compound; symmetry; theory; near-Fermi-level density of states (DOS, window half-width ≈ 0.2 eV) [states/eV per atom]
AlZnB4; P6/mmm, hexagonal; DFT-LDA; 0.136